[DFT-r2SCAN] AlInB2N4 [P3m1]: hole mass (harmonic mean over directions) = 0.691 m_e, median energy of the optical transitions = 8.521 eV
[HLE16] Mg3ZnS4 [P-43m]: hole mass (harmonic mean over directions) = 0.875 m_e
[DFT (LDA)] C14H14I6Sn [Cc] (remark: doubtful): hole mass (harmonic mean over directions) = 1.471 m_e
[TASK] C6H12N2S4 [P-1], at 4 GPa (remark: doubtful): hole mass (harmonic mean over directions) = 1.433 m_e
[DFT-PBEsol] corundum-type Ta2Mg4O9, -1% biaxial strain in the (11-20) plane (remark: doubtful): hole mass (harmonic mean over directions) = 1.267 m_e
[BLYP] BiTiBaNaO6 [F-43m], +1% biaxial strain in the (001) plane (remark: doubtful): hole mass (harmonic mean over directions) = 1.399 m_e
[r2SCAN+D3(BJ)] NbGaF8 [Cmmm] (remark: doubtful): hole mass (harmonic mean over directions) = 4.096 m_e
[DFT-PBEsol] Al4GeSb2Se [I-42m]: hole mass (harmonic mean over directions) = 0.195 m_e, shear modulus (Hill average) = 29.50 GPa, Young's modulus (Hill average) = 75.26 GPa, elastic constant C11 = 82.41 GPa, elastic constant C12 = 43.19 GPa
[DFT-r2SCAN] Al3Ga3InAs7 [R3m], -2.25% biaxial strain in the (0001) plane: hole mass (harmonic mean over directions) = 0.262 m_e, energy relative to the unstrained cell = 12.56 meV/atom, mean in-plane stress, positive in tension = -3.926 GPa
[DFT-r2SCAN] CdP2 [Pna21]: hole mass (harmonic mean over directions) = 0.559 m_e
[DFT (LDA)] SrCu2SiSe4 [I222]: hole mass (harmonic mean over directions) = 0.368 m_e
[DFT-PBEsol] ZrLuNO2 [Imma]: hole mass (harmonic mean over directions) = 0.311 m_e, median energy of the optical transitions = 5.577 eV
[DFT-PBEsol] Li2SiSe3 [Cmc21] (remark: doubtful): hole mass (harmonic mean over directions) = 1.028 m_e
[BEEF-vdW] CaSrNI [R-3m]: hole mass (harmonic mean over directions) = 5.320 m_e, shear modulus (Hill average) = 25.97 GPa, Young's modulus (Hill average) = 65.03 GPa, elastic constant C11 = 85.03 GPa, elastic constant C12 = 33.21 GPa
[TASK] C2N2O6S2 [C2/c] (remark: doubtful): hole mass (harmonic mean over directions) = 7.034 m_e
[DFT (LDA)] BAlN2 [Pca21]: hole mass (harmonic mean over directions) = 0.668 m_e
[r2SCAN+D3(BJ)] C10H18Br2N4S2Sn [P-1], +2.4% uniaxial strain along [010] (remark: doubtful: the cells may differ in a second way, such as a distortion that only some of them made, so their differences needn't come from the stated change): hole mass (harmonic mean over directions) = 3.964 m_e, energy relative to the unstrained cell = -0.582 meV/atom
[r2SCAN+rVV10] Ge2N2O [Imm2]: hole mass (harmonic mean over directions) = 1.370 m_e
[vdW-DF-C09] Ti2CaBaO6 [Amm2]: hole mass (harmonic mean over directions) = 1.259 m_e
[HLE17] NaHS [Aem2], on the lattice of AgHS: hole mass (harmonic mean over directions) = 1.605 m_e
[DFT-r2SCAN] Sc4N2Se3 [C2/m]: hole mass (harmonic mean over directions) = 0.690 m_e
[r2SCAN+D4] γ-MgH2 [Pbcn], +1.6% uniaxial strain along [010]: hole mass (harmonic mean over directions) = 1.246 m_e, energy relative to the unstrained cell = 0.533 meV/atom, uniaxial stress, positive in tension = 1.247 GPa
[DFT (LDA)] SnLi2GeS4 [Cm], -1.5% biaxial strain in the (100) plane (remark: doubtful): hole mass (harmonic mean over directions) = 0.577 m_e
[rev-vdW-DF2] Cd3Hg5O8 [P1] (remark: doubtful): hole mass (harmonic mean over directions) = 1.402 m_e